Calculated properties

1. orthorhombic Zn2Cd2SSeTe2 in Pmm2: r2SCAN+rVV10 (remark: doubtful: it includes the strain energy of another functional's geometry) alloy formation enthalpy from the Pmm2 parent compounds Cd4SSeTe2 and Zn4SSeTe2 13.76 meV per atom